Calculated properties

Q: What does transition-state theory on r2SCAN+rVV10 give for the reaction MoO2Cl2 → MoO2Cl2* (between the inhibitors) at a full inhibitor layer of pivalic acid (bound by tBuCOOH → C5H9O2* + ½ H2; 3.9 per nm²), less one molecule per cell, on clean TiN(100) surface (10 Pa gas pressure, 1.78 nm² cell) (remark: not checked against measurements; from a constrained structure, not a true saddle; the top may be a constrained point on the way into the layer; with estimated vibrations)?
A: The lg(k_rev/s⁻¹), T = 400 °C is -5.4 and the log10 of the reactive sticking probability at 400 °C is -2.0.

Q: What does transition-state theory on rev-vdW-DF2//r2SCAN+rVV10 give for the reaction Si2Cl6 → Si(SiCl3)Cl2* + Cl* at a full inhibitor layer of (dimethylamino)trimethylsilane (bound by SiMe3(NMe2) → SiC5H14N* + ½ H2; 2.0 per nm²) on bare (110) face of tungsten (10 Pa gas pressure, 1.48 nm² cell) (remark: not checked against measurements; from a constrained structure, not a true saddle; other bonds change too; the inhibitors move aside, over an unknown barrier; the top may be a constrained point on the way into the layer; with estimated vibrations)?
A: The lg(k_rev/s⁻¹), T = 400 °C is -16.1.

Task: estimate the transition-state theory on optB88-vdW//r2SCAN+rVV10 result for the reaction Hf(NEtMe)4 → C12H31HfN4* + H* (by C-H scission; Hf(NEtMe)4 = tetrakis(ethylmethylamido)hafnium) at a full inhibitor layer of ethanol (bound by EtOH → C2H5O* + ½ H2; 5.7 per nm²) on bare (0001) face of ruthenium (10 Pa gas pressure, 1.57 nm² cell) (remark: not checked against measurements; a product has no bond to the surface, and might desorb; an unconfirmed saddle; the inhibitors move aside, over an unknown barrier; with estimated vibrations).
Answer: lg(k_rev/s⁻¹), T = 250 °C 9.3